tetragonal WFe2Ni [I4/mmm] | PBEsol | frequency of the lowest Γ-point optical mode (negative values denote imaginary frequencies) 163.8 cm-1
cubic ScNi5 [F-43m] | PET-OMat-S (machine-learned potential) | polycrystalline longitudinal elastic wave velocity vl 5.874 km s⁻¹ | isotropic aggregate VS 3.148 km s⁻¹ | elastic Debye temperature θD 452.5 K
orthorhombic Ti4Si3Pt [Cmmm] | r2SCAN+SOC | E_form -0.7 eV per atom
cubic ZrPd3 [Pm-3m] | optB86b-vdW | frequency of the lowest Γ-point optical mode (negative values denote imaginary frequencies) 138.9 cm-1
BaMgOPo [P63mc], +3% biaxial strain in the (0001) plane, other dimensions held | r2SCAN (remark: without LO-TO splitting) | ω_max(Γ) 622 cm-1
ZrVSn [P4/nmm] | HSE06 | density of states within about 0.4 eV of the Fermi energy 0.409 states/eV per atom
monoclinic Ba2SrMg2Bi4 [C2/m] | PBEsol+D3(BJ) (remark: doubtful: it includes the strain energy of another functional's geometry) | E_form -0.8 eV per atom
Pb4GeSn3 [Cm] | LDA | average volume per atom 34 Å³/atom
cubic ordered In0.125Ga0.875Sb [F-43m] | PBEsol | E_form -0.1 eV per atom
rhombohedral RhAl3S6 [R-3], +1.6% uniaxial strain along [0001], other dimensions held | MVS | calculated lowest direct bandgap 1.304 eV
tetragonal YAuZnAl2 [I4mm] | MACE-MPA-0 (machine-learned potential) | arithmetic mean of the Voigt and Reuss shear moduli 37.93 GPa | Young's modulus (Voigt–Reuss–Hill average) 100.0 GPa | C11 117.8 GPa | C12 68.12 GPa | C13 78.77 GPa | C33 146.9 GPa
rhombohedral Ga2AlB2N5 [R3m] | HSE06 | calculated energy band gap 4.0 eV